First-principles data

| Crystal | Space group | Case | Functional | Result |
|---|---|---|---|---|
| SrZn₁₁ | I4₁/amd | elements: metals | r2SCAN | minimum swap energy ΔE_swap over pairs of unlike atoms 3.59 eV |
| Zr₃O₃N₂ | Cmc2₁ | - | r2SCAN | net magnetization 0.00 μB/atom |
| KGaTe2 | C2/c | - | r2SCAN+rVV10 | calculated E_g 1.66 eV |
| Al(IO₃)₃ | P6₃ | - | r2SCAN | calculated E_g 4.00 eV |